DFT results

LAK on r2SCAN geometries gives an In atom (bonded to 5 O; 3.38 Å from the defect) at an O vacancy holding one H (charge +1; as H on metal; the missing O was bonded to 3 In and 1 Ga; nearest metals In at 2.1 Å, Ga at 2.2 Å, In at 2.2 Å, In at 2.5 Å and In at 3.4 Å) in amorphous In-Ga oxide (In:Ga = 3:1) (remark: such values missed their lab check, which had only other elements; a learned potential made the glass) an indium-115 quadrupolar coupling C_Q of 286 MHz. r²SCAN gives a single Ge vacancy in the near-interface region of SiO2 on (001)-oriented Ge (0.8 Å into the Ge from interface 1, at a site bonded to 2 Ge + 2 O, Fermi level at the VBM of Ge, against Ge) (remark: one site in one model; includes a wider rearrangement of the stack; the carrier is trapped on other atoms nearby; not converged with the cell's size; not checked against measurements) a formation energy, charge state -1 of 2.32 eV.